DFT results

Within r2SCAN, PNbS$_{4}$(1 0 0) surface (#82) (5.6-Å-thick slab) (remark: doubtful: the cells may differ in a second way, such as a distortion that only some of them made, so their differences needn't come from the stated change) is found to have an ionization potential of 6.3 eV.

Within PBE, a sheet of MoTe4Br is found to have an ionization potential of 5.0 eV.

α-quartz silicon dioxide(0001) surface (#154) (7.3-Å-thick slab) was studied in PBEsol+D3(BJ), where its ionization potential equals 8.4 eV. In the lab, SiO2 (amorphous) shows an ionisation energy of 9.4 eV.

The (11-20) surface of BAlNP (R3m) (4.7 Å film) was studied in WC, where its ionization potential equals 5.2 eV.

wurtzite boron nitride(11$\bar{2}$0) surface (12.8-Å-thick slab) was studied in PBE, where its ionization potential equals 6.7 eV.

A $\mathrm{Sn_{S}}$ (q = 0) center (next to 2 Hf and 1 Sn) in a sheet of SnHf$_{2}$S$_{6}$ (27 atoms/cell) was studied in WC (remark: doubtful: the k-points may have missed a band edge, or a crossing of bands), where its ionization potential equals 5.5 eV.

CuPt-ordered GaInAs$_{2}$(11$\bar{2}$0) surface (#160) (4.2-Å-thick slab) was studied in HSEsol, where its ionization potential equals 5.7 eV.

Within LAK, Al$_{3}$PSb$_{2}$(1 0 0) surface (#44) (4.2-Å-thick slab) is found to have an ionization potential of 5.6 eV.